Computed values

At the rev-vdW-DF2 level, Co–ring bond cleavage in adsorbed Co(cyclo[CCHCHCHCH]) on Co(0001), giving Co* and cyclo[CCHCHCHCH]* (remark: this method puts whole depositions too far uphill) shows a Δ<sub>r</sub>E for separately adsorbed species of 0.63 eV.

At the r2SCAN+rVV10 level, the reaction Al-N + H2O → Al-OH + H-N of one molecule with one Al-N bond in Al<sub>3</sub>O<sub>3</sub>N in non-crystalline form (at one bond of length 1.87 Å chosen for a low saddle-point energy, nearest neighbours 2 O and 2 N for the attacked Al and 4 Al for the leaving N (at 82°, 110° and 156° relative to the bond)) (remark: this method missed its lab check on reaction energies; a learned potential made the glass; other bonds change too; the search is unsure in glasses with a metal) shows a reaction energy relative to the gas-phase molecule and the pristine glass (negative = exothermic) of -0.35 eV.

At the optB88-vdW//rev-vdW-DF2 level, the reaction TiCl* → Ti* + Cl* on Al-terminated γ-TiAl(110) (remark: this method puts whole depositions too far uphill) shows a Δ<sub>r</sub>E for separately adsorbed species of 0.90 eV.

At the PBE0-D3(BJ) on r2SCAN+rVV10 geometries level, the reaction Si-H + NH3 → Si-NH2 + H2 of one molecule with one Si-H bond in hydrogenated amorphous silicon carbonitride (SiCN:H) with 39% H (modelled as Si36N22C28H54) (mean over 3 typical bonds) (remark: the same calculation in r2SCAN+rVV10 missed its lab check on reaction energies; the glass is a bond-switching model; at some sites it includes a lasting rearrangement of the glass) shows an overall reaction energy from the separated molecule and glass to the reacted glass and gaseous by-product (negative if exothermic) of -0.34 eV.

At the rev-vdW-DF2 level, CCCH<sub>2</sub>CH(O)O(ads) → CCCH<sub>2</sub>CHO(ads) + O(ads) on the W(110) surface (remark: not checked against measurements) shows a Δ<sub>r</sub>E for separately adsorbed species of -0.81 eV.

At the optB88-vdW//rev-vdW-DF2 level, cleavage of chlorine from surface-bound AlH(CH<sub>3</sub>)<sub>2</sub>Cl, with AlH(CH<sub>3</sub>)<sub>2</sub> and Cl both staying adsorbed, on Al<sub>3</sub>Ti(110) terminated by aluminum (remark: this method puts whole depositions too far uphill) shows a Δ<sub>r</sub>E for separately adsorbed species of 0.12 eV.

At the r2SCAN+rVV10//rev-vdW-DF2 level, NH<sub>2</sub>N(ads) → NH<sub>2</sub>(ads) + N(ads) on the Ru(10-11) surface (remark: not checked against measurements) shows a Δ<sub>r</sub>E for separately adsorbed species of -1.92 eV.

At the rev-vdW-DF2 level, cyclo[CH(SiI)CHCHCHCH]* ⟶ (Cp)* + SiI* on TaSi<sub>2</sub>(10-12) with Si termination (remark: not checked against measurements) shows a Δ<sub>r</sub>E for separately adsorbed species of -0.05 eV.

At the RPBE//r2SCAN+rVV10 level, the reaction MoCl5 → MoCl4* + Cl* (dissociative adsorption) on adsorbate-free Mo(110) (1.12 nm² slab cell) (remark: not checked against measurements) shows a best-site reaction energy, separated reactants to product (best of the sites found) of -5.35 eV.

At the rev-vdW-DF2//r2SCAN+rVV10 level, the reaction HfCp2Cl2 → HfC10H10Cl* + Cl* (HfCp2Cl2 = dichlorobis(cyclopentadienyl)hafnium) on amorphous Ta2O5 with 4.7 OH per nm² (1.27 nm² cell) (remark: not checked against measurements; one patch of a glass that a learned potential made; other bonds change too; the slab has a lower form) shows a reaction energy before product desorption, relative to the separated reactants of -1.39 eV.

According to optB88-vdW//rev-vdW-DF2, SiH<sub>2</sub>F<sub>2</sub>* → SiH<sub>2</sub>F* + F* on the Si-terminated tetragonal MoSi<sub>2</sub>(112) surface (remark: not checked against measurements) has a Δ<sub>r</sub>E for separately adsorbed species of -0.88 eV.

At the HSE06-D3(BJ)//r2SCAN+rVV10 level, the reaction Ge2H6(g) → GeH3* + GeH3* (dissociative adsorption; the two halves go to facing atoms of two dimer rows) at whichever two nearby dimer atoms give the lowest path (bare Si and bare Si) on clean Si(001)-2×1, strained by +3.0% in its plane (2.51 nm² cell) (remark: not checked against measurements; the path was followed in a higher electronic state) shows an overall reaction energy, from the separated reactants to the product of -2.59 eV.

At the PBE0-D3(BJ) on r2SCAN+rVV10 geometries level, the reaction Hf-O + H2O → Hf-OH + H-O of one molecule with one Hf-O bond in HfO<sub>2</sub> in non-crystalline form (one representative bond of length 2.21 Å between the attacked Hf (bound to 6 O) and the departing O (bound to 4 Hf, at 92°, 97° and 121° to the bond)) (remark: the same calculation in r2SCAN+rVV10 missed its lab check on reaction energies; a learned potential made the glass; other bonds change too; the search is unsure in glasses with a metal) shows a reaction energy relative to the gas-phase molecule and the pristine glass (negative = exothermic) of 1.13 eV.

At the r2SCAN+rVV10//rev-vdW-DF2 level, the reaction Ir(CH2CHCH2)2* → Ir(CH2CHCH2)* + CH2CHCH2* on Ir(111) (remark: this method puts whole depositions too far uphill) shows a Δ<sub>r</sub>E for separately adsorbed species of -0.19 eV.

At the RPBE//r2SCAN+rVV10 level, the reaction H2 → H* + H* on bare TiC(100) (1.21 nm² cell) (remark: not checked against measurements) shows an E(adsorbed products) − E(separated reactants), with the surface annealed of -0.56 eV.

At the rev-vdW-DF2//r2SCAN+rVV10 level, the reaction O-H* + Si(OH)(OtBu)3 → O-Si(OtBu)3* + H2O (Si(OH)(OtBu)3 = tris(tert-butoxy)(hydroxy)silane) on methylated amorphous SiO2 (a model of SiOCH), with 2.8 Si-CH3 and 1.4 OH per nm² (1.45 nm² cell) (remark: not checked against measurements; one patch of a glass that a learned potential made; the slab may have a lower form) shows a reaction energy before product desorption, relative to the separated reactants of -0.88 eV, a ΔE<sub>rxn</sub> (separated reactants → separated products) of -0.60 eV and a desorption energy of the gaseous by-product of 0.28 eV.